DFT results

We ran LDA on hexagonal titanium monosulfide [P6₃/mmc] (+4.5% [112̄0]/[11̄00] shear strain) and found that its lowest optical phonon at the zone centre (negative if imaginary) is 256.8 cm⁻¹.